Computed values

[BEEF-vdW] IrSc₅Zn₄ (P4/mmm): density of states within about 0.2 eV of the Fermi level = 0.850 states/eV per atom
[r2SCAN+rVV10] thortveitite-type indium digermanate (C2/m), cobalt on the germanium site, 1 of 8 replaced: net spin moment of the cell = 5 μB, largest spin moment on one atom = 3.092 μB
[PBEsol+DMFT] CoCu₂In₂ (Fmmm): largest lasting moment of a d shell in the paramagnet = 1.240 μB, largest instantaneous moment of a d shell = 1.694 μB, mass enhancement of the quasiparticles = 3.439
[HSE] BiInSn (F4̄3m), thallium on the indium site, 1 of 8 replaced: density of states within about 0.4 eV of the Fermi level = 0.328 states/eV per atom
[r²SCAN] HfNbZn2 (P4/mmm), Sc substituting for Hf, 1 in 8: lattice constant a = 4.148 Å, lattice constant c = 3.896 Å, mean distance from the doped site to its 12 nearest neighbours = 2.876 Å, change in volume per atom = 0.101 %
[GGA-PBEsol] La₂PdSi₃ (Fmmm), neutral vacant lanthanum site (next to 4 Pd and 8 Si), 24 atoms/cell: density of states within about 0.4 eV of the Fermi level = 0.396 states/eV per atom
[r²SCAN] Cr3N2 (C2/m), C substituting for N (site 2 of 3), 1 in 18: lattice constant a = 13.41 Å, lattice constant b = 2.713 Å, lattice constant c = 7.488 Å, mean distance from the doped site to its 6 nearest neighbours = 2.018 Å, change in volume per atom = 0.150 %
[rVV10] 1T-vanadium(IV) selenide: density of states within about 0.4 eV of the Fermi level = 0.713 states/eV per atom, spin polarisation near the Fermi level = 27.55 %, largest spin moment on one atom = 0.836 μB
[PBEsol+D3(BJ)] calcium metastannate, (110)-oriented slab, roughly 12 angstroms thick, using the ordered phase's crystallographic axes, outermost calcium atoms replaced by strontium (remark: doubtful: the cells may differ in a second way, such as a distortion that only some of them made, so their differences needn't come from the stated change): electron affinity = 3.12 eV
[HSE] Ag₂BeS₄Sn (100) surface (I4̄2m), 10.5 Å thick film: theoretical smallest direct gap = 1.797 eV
[GGA-PBEsol] GaIr₃Sc₂ (P3̄m1): lowest optical phonon at the zone centre (negative if imaginary) = 65.37 cm⁻¹
[GGA-PBEsol] Cd3ZnSe2Te2 (Pmm2), In substituting for Cd (site 1 of 3), 1 in 12: substitution energy = 0.82 eV
[rVV10] FeIn₇Se₈ (Pm), intermediate pair configuration (remark: doubtful: the moment doesn't fit the electron count, so bands are partly filled on this k-mesh): net spin moment of the cell = 6.666 μB, largest spin moment on one atom = 2.934 μB
[MVS] barium monosilicide (010) surface (Pnma), 8.1 Å thick film: density of states within about 0.2 eV of the Fermi level = 1.029 states/eV per atom
[r²SCAN] AsLa₆P₂Te₃ (P1̄), neutral native phosphorus interstitial, supercell size: 36 atoms, reference: pure elements: defect formation energy = 1.31 eV
[HSE] Ag₃NaSe₄Zr (P4̄3m), strontium on the sodium site, 1 of 4 replaced: theoretical widest gap near the Fermi level = 2.033 eV, theoretical gap between filled and empty levels = 0.000 eV
[GGA-PBEsol] AlRh₅Ti₄ (101) surface (P4/mmm), 11.5 Å thick film: surface energy = 2.53 J/m²
[GGA-PBEsol] calcium ruthenium trioxide (112̄0) surface (R3̄c), 8.2 Å thick film: net moment = 0.18 μB per atom
[rVV10] MoNbS₈W₂ (Imm2), neutral vacant sulfur site (site 2 of 4), 24 atoms/cell: density of states within about 0.4 eV of the Fermi level = 0.216 states/eV per atom
[TM] PtTe (R3̄m), beryllium on the platinum site, 1 of 14 replaced (remark: doubtful: it includes the strain energy of another functional's geometry): substitution energy = 1.18 eV
[r²SCAN] Au₂Sn₃ (R3̄c), cadmium on the gold site, 1 of 12 replaced: density of states within about 0.4 eV of the Fermi level = 0.417 states/eV per atom
[r²SCAN] CdPb₃SSe₃ (P1): lattice constant a = 4.255 Å, lattice constant b = 7.334 Å, lattice constant c = 7.385 Å
[r2SCAN+SOC] GaNb₄Se₂Te₆ (Imm2): density of states within about 0.4 eV of the Fermi level = 0.415 states/eV per atom
[DFT-LDA] CdGeK₂O₄ (100) surface (I4̄), 14.7 Å thick film: ionization potential = 5.78 eV
[MACE-MPA-0 (machine-learned potential)] Ti2Co2NiSi4 (P-3m1), (11-20) surface, 7.6 Å film: surface energy = 1.70 J/m²
[DFT-LDA] Ni₂YZn₄ (001) surface (P4₂/mnm), 6.0 Å thick film: work function = 3.81 eV
[r²SCAN] CdHg₃Te₅Zn (112̄0) surface (R3m), 4.5 Å thick film: mean distance to the nearest neighbour = 2.706 Å, distance between the film's outermost nuclei = 2.890 Å, shortest distance between two atoms = 2.568 Å
[HSE] AsRhSc (101̄0) surface (P6̄2m), 22.7 Å thick film: work function = 3.54 eV
[r²SCAN] Au₅Pd₄, (100)-oriented slab, parent-cubic {110} orientation, thickness of about 8 Å, with replacement of the outermost gold by silver: work function = 4.62 eV
[optPBE-vdW] HfMoN₄Zr₂ (P3m1), neutral native nitrogen interstitial, supercell size: 32 atoms, reference: pure elements (remark: doubtful: it includes the strain energy of another functional's geometry): defect formation energy = 2.11 eV
[HSE12] CaCu₄Si₃ (P4/mmm), lead on the silicon site (5-fold site), 1 of 12 replaced: density of states within about 0.4 eV of the Fermi level = 0.256 states/eV per atom
[DFT-LDA] AgAsO₃ (110) surface (C2/m), 8.2 Å thick film: electron affinity = 5.14 eV